Calculated properties

| compound | system | theory | length of the new Zn-N bond in the product [Å] |
|---|---|---|---|
| β-Si$_{3}$N$_{4}$(0001) functionalized with 6.0 NH$_{2}$ and 6.0 NH per square nanometer | reaction N-H* + ZnMe2 → N-ZnMe* + CH4 (first ligand exchange), computational cell spanning 1.50 nm^2 | r2SCAN+rVV10 | 1.82 |